Calculated properties

Within HSE06, Hf-site Mg next to Hf-site Ta in polar orthorhombic HfO2 (Pca21, orthorhombic) (charge -2, spin 1/2, about C1 symmetry, nucleus: Ta with 7 O at 1.94 to 2.40 Å, part of the defect and with the most spin) (remark: transition-metal guests' couplings missed their lab check; much of the isotropic part may be the PAW potential's error; the PAW potential made test molecules' isotropic parts too large; the electron may be partly the host's own; the orbital term is left out, and may be large; the isotropic part lacks core polarization; in a test radical the isotropic part was over 25% off the all-electron value) is found to have a principal ¹⁸¹Ta hyperfine value (smallest in size) of -350 MHz, a principal ¹⁸¹Ta hyperfine value (middle in size) of -375 MHz and a principal ¹⁸¹Ta hyperfine value (largest in size) of -579 MHz.

Within harmonic transition-state theory on rev-vdW-DF2, the reaction Ru(Me-amd)2(CO)2* + O* → Ru(Me-amd)2(CO)* + CO2* on Ru(0001) (Me-amd: N,N'-dimethylacetamidinate) (remark: this method missed its lab check on barriers; the saddle is only one stage's, and another may be higher; a lower path, on which other bonds change too, may exist; the barrier may be far too high, as the path may not begin at the reactant's lowest pose; DFT didn't follow the whole path) is found to have a log10 of the forward rate constant in s⁻¹ (200 °C, per site at unit coverages) of -10.7, a log10 of the forward rate constant in s⁻¹ (300 °C, per site at unit coverages) of -6.5 and a log10 of the forward rate constant in s⁻¹ (400 °C, per site at unit coverages) of -3.5.

the reaction Pt(CH3)3(Cp)* → Pt(CH3)2(Cp)* + CH3* on Si-terminated PtSi(011) (axes b < a < c) precovered with 2.5 H per nm² (supercell area of 1.58 nm²) was studied in harmonic transition-state theory on rev-vdW-DF2 (remark: this method missed its lab check on clean surfaces' barriers; only an estimate, as no saddle converged; may be too fast, as any rise to the separated fragments isn't counted), where its log10 of the forward rate constant in s⁻¹ (200 °C) equals 8.0, its log10 of the forward rate constant in s⁻¹ (300 °C) equals 8.9 and its log10 of the forward rate constant in s⁻¹ (400 °C) equals 9.5.

Within HSE06, P-site Se next to an In vacancy in zinc-blende InP (charge -1, spin 1/2, about Cs symmetry, nucleus: In with 4 P at 2.55 to 2.57 Å, 2.55 Å from the atom with the most spin) (remark: the isotropic part lacks core polarization) is found to have an isotropic ¹¹⁵In hyperfine coupling a of -100 MHz and an axial ¹¹⁵In hyperfine coupling b (A∥ = a + 2b) of -1.68 MHz.

Within HSE06 on r2SCAN geometries, an O atom (bonded to 2 In and 1 Ga; 3.65 Å from the defect) at an O vacancy holding two H (charge +2; as one H on metal and a hydroxyl; the missing O was bonded to 2 In and 1 Ga; nearest metals Ga at 1.8 Å, In at 2.3 Å, In at 2.9 Å, In at 3.7 Å and Ga at 3.7 Å) in amorphous In-Ga oxide (In:Ga = 1:1) (remark: such values missed their lab check; a learned potential made the glass) is found to have a quadrupole coupling C_Q of ¹⁷O of 5.28 MHz.

Within r2SCAN, a vacancy on the C sublattice at the C core of the vacancy-type Frank partial in CSi (P63mc, hexagonal) (4H polytype, b = 1/4[0001], ξ along ⟨11-20⟩, faulted (0001) plane, lowest-energy core among those searched, 12.3 Å line length per defect) (remark: not checked against measurements) is found to have a transition level above the bulk valence band (+1/0, at the core) of 0.84 eV, a transition level above the bulk valence band (+2/+1, in the bulk) of 1.21 eV, a transition level above the bulk valence band (+1/0, in the bulk) of 1.41 eV, a transition level above the bulk valence band (0/-1, in the bulk) of 2.30 eV and a transition level above the bulk valence band (-1/-2, in the bulk) of 2.31 eV.

Within r2SCAN+rVV10 on rescaled r2SCAN geometries, the O–vacancy complex in Re (P63/mmc, hexagonal) (equilibrium vacancies, 1 bar H2O + 1 bar H2, compound formation excluded) (remark: not checked against measurements) is found to have a log10 of the solubility in O atoms per host atom (100 °C) of -48.4, a log10 of the solubility in O atoms per host atom (400 °C) of -27.7 and a log10 of the solubility in O atoms per host atom (800 °C) of -17.9.

Within PBEsol on HSE06 geometries, Zn-site Li next to Ga-site Sn in GaInO4Zn (P2/m, monoclinic) (Ga and Zn ordered in rows, charge +1, spin 1/2, about C1 symmetry, nucleus: Ga with 5 O at 1.85 to 2.12 Å, 1.97 Å from the atom with the most spin) (remark: the isotropic part lacks core polarization) is found to have an isotropic ⁶⁹Ga hyperfine coupling a of -48.2 MHz and an axial ⁶⁹Ga hyperfine coupling b (A∥ = a + 2b) of -0.69 MHz.

Al-site Si next to the N self-interstitial in wurtzite AlN (charge state +1, Cs symmetry) was studied in HSE06 at r2SCAN's lattice, where its bond length N-N (at the defect) equals 1.345 Å and its mean distance from Si to 4 N neighbours (for the defect's Si) equals 1.736 Å.

Bi interstitial in a-W36Si14N50 (optimized from starting points in the largest free-volume pockets, avg. over sites) was studied in PBEsol on r2SCAN geometries (remark: the same calculation in r2SCAN missed its lab check; a learned potential made the glass; an estimate, as the glass settled further at some sites; a lower path may be missing; the glass settled further at some sites; single hops understate the barrier to diffusion), where its solution energy at the easiest hop's saddle (against bulk Bi) equals 3.31 eV.

the pre-reaction complex of the gas-phase ligand exchange NiHCl + SiH4 → NiH2 + SiH3Cl (2S+1 = 3) was studied in ωB97X-D3(BJ), where its entropy at 298 K and 1 bar relative to the separated reactants equals -123.5 J/(mol K), its Ni-Si distance (additional bond between the two reactants) equals 2.46 Å, its Ni-Si Mayer bond order (additional bond between the two reactants) equals 0.39, its Ni-H distance (additional bond between the two reactants) equals 1.95 Å, its Ni-H Mayer bond order (additional bond between the two reactants) equals 0.18 and its total Hirshfeld charge on the first reactant's atoms equals -0.22 e.

The recoil ejection of Si(NH2)2 from the surface of rearranged form of amorphous Si3N4 with NH2 and NH, then modified (added HF: 1.7 per nm²) (kick along the outward normal to the group Si(NH2)2 as a whole, which has 2 Si-N bonds to the surface and whose Si lies 1.98 Å below the highest atom, 1.16 nm² cell at 0 K, one trajectory after a recoil of 13.83 eV) was studied in r2SCAN molecular dynamics (remark: a learned potential made the glass), where its greatest force pulling the Si(NH2)2 back equals 8.01 eV/Å, its rise of the Si(NH2)2 at the greatest force equals 0.850 Å, its angle of its flight from the normal (as the Si(NH2)2 comes clear) equals 15 degrees, its kinetic energy of its lateral motion (as the Si(NH2)2 comes clear) equals 0.04 eV, its kinetic energy of its rotation and vibration (as the Si(NH2)2 comes clear) equals 0.96 eV and its kinetic energy of the slab (as the Si(NH2)2 comes clear) equals 3.05 eV.

Within RPBE, a single Ti adatom on the Au(100) surface (remark: the same calculation in r2SCAN+rVV10 missed its lab check on metal adatoms; the adatom is metastable, as it's lower once it enters or rearranges the surface; functionals disagree on its spin) is found to have an adsorption energy from the free atom (negative if bound) of -4.116 eV.

substitutional Au on the Ta site in amorphous Ta39Al14N47 (sample mean, one value per site) was studied in r2SCAN (remark: not checked against measurements; a learned potential made the glass; some hops differ from the host atom's; some hops don't start from their lowest state; sites were chosen for an easy hop of the host's atom), where its binding energy to a neighbouring Ta vacancy (positive if they attract) equals -0.41 eV and its activation energy of the vacancy hop relative to Ta's own (barrier difference less binding) equals -0.62 eV.

the reactant complex of the gas-phase abstraction Ni(Me-amd)2 + CH3 → Ni(CH3NC(CH3)NCH2)(Me-amd) + CH4 (doublet; Me-amd: N,N'-dimethylacetamidinate) was studied in PBE0-D3(BJ)//ωB97X-D3(BJ) (remark: not checked against measurements), where its enthalpy at 298 K relative to the separated reactants equals -37.3 kJ/mol.

Within HISS, an O vacancy near the interface of SiO2 on the polar faces of GaN (1.2 Å into the amorphous SiO2 from interface 1, the Ga face, (0001), of GaN against SiO2, total charge 0, reaction: the O vacancy + H2 → 2 H on its cations) (remark: one path at one site in one model; not checked against measurements) is found to have a forward barrier of 1.55 eV, a reverse barrier of 2.83 eV and a reaction energy (final less initial state) of -1.28 eV.

Within TASK on r2SCAN geometries, Hf-doped InGaZnO4 (R3m, 4% of In sites, 4.9×10²⁰ cm⁻³) (layered host with Ga and Zn in separate planes, neutral periodic dopants, undoped r2SCAN lattice kept, Wyckoff site symmetry 3m, no SOC) (remark: not checked against measurements; another form is close in energy, and other methods may prefer it) is found to have a dopant scattering potential for electrons (rms matrix element times cell volume, between states 0.50 Å⁻¹ apart and 0.80 eV from the band edge) of 17 eV Å³.

an Al vacancy in the interfacial region of pseudomorphic Al0.5Ga0.5N on GaN(0001) (interface 2: N-polar GaN(000-1) in contact with Al0.5Ga0.5N, site 6.0 Å into Al0.5Ga0.5N with 4 N neighbours) was studied in HSE06 (remark: one site in one model; the defect moves or rebonds away from this site; this method missed its lab check), where its isotropic N-14 hyperfine coupling of the atom with the most spin (charge state +4) equals 30.4 MHz.

the reaction MoO2I2* → MoOI2* + O* on Mo(321) precovered with 12.6 NH per nm² (1.11 nm² cell) was studied in optB88-vdW//rev-vdW-DF2 (remark: the same calculation in rev-vdW-DF2 missed its lab check on clean surfaces' barriers; the barrier may be too high, as the path starts above the reactants' lowest state; the layer rearranges into a higher form than its reference, and a lower one may exist), where its energy of the transition state relative to the gas-phase reactant equals -3.04 eV and its energy of the transition state less that on the clean surface, both relative to the gas equals 3.71 eV.

The reaction O-AlMe(OH)* + H2O → O-Al(OH)2* + CH4 (co-reactant's ligand exchange; following O-H* + AlMe3 → O-AlMe2* + CH4 and then O-AlMe2* + H2O → O-AlMe(OH)* + CH4; the grafted Al is bonded to one O and one OH of the surface) on α-cristobalite SiO2(101) at a hydroxyl coverage of 4.9 nm⁻² (one OH per silanol Si) (cell area 1.63 nm²) was studied in rev-vdW-DF2//r2SCAN+rVV10 (remark: not checked against measurements; includes a rearrangement of the surface), where its adsorption energy before reaction (negative if bound) equals -1.00 eV.

Within HSE06 on r2SCAN geometries, InN (P63mc) with Se on 2.78% of the N sites (8.9×10²⁰ cm⁻³) (periodic array of neutral dopants, at the undoped r2SCAN lattice, no spin-orbit coupling) (remark: not checked against measurements) is found to have a band velocity relative to the undoped band's (corrected for the array's band folding, at the Fermi surface) of 1.01, a spectral weight kept by the unfolded band (at the Fermi surface) of 97 %, a share of the band on Se (at the Fermi surface) of 1.1 % and a share of the band on the replaced atom before doping (at the Fermi surface) of 1.7 %.

An ordered monolayer of the carboxylic acid C13H23F3O2 (R-COOH → RCOO* + H*, R = 12,12,12-trifluorododecyl, H* on a surface anion) on TiO2 (anatase, (101) surface, no adsorbates) (grafting density 2.58 molecules/nm², 1 per simulation cell) was studied in rev-vdW-DF2 (remark: this kind of calculation missed its lab check), where its monolayer thickness (from the uncoated surface's top atom to the molecules', not counting H) equals 10.2 Å.

Within LAK on r2SCAN geometries, an O atom (bonded to 1 Ga and 3 Zn; 3.55 Å from the defect) at interstitial H (charge +1; as a hydroxyl; nearest metals Zn at 2.3 Å, Ga at 2.3 Å, Zn at 2.8 Å, Ga at 2.9 Å and Ga at 3.0 Å) in amorphous In-Ga-Zn oxide (In:Ga:Zn = 1:3:2) (remark: such values missed their lab check; a learned potential made the glass; includes a lasting rearrangement of the glass) is found to have a quadrupole coupling C_Q of ¹⁷O of 2.62 MHz.

OH on Ir(111) in the presence of preadsorbed acac (1.9 ligands/nm²) (1.61 nm² cell, acac: acetylacetonate) was studied in optB88-vdW//rev-vdW-DF2 (remark: the same calculation in rev-vdW-DF2 missed its lab check on clean surfaces; the clean surface's cell may differ in width), where its change in adsorption energy from the clean surface (positive if weaker) equals -0.22 eV.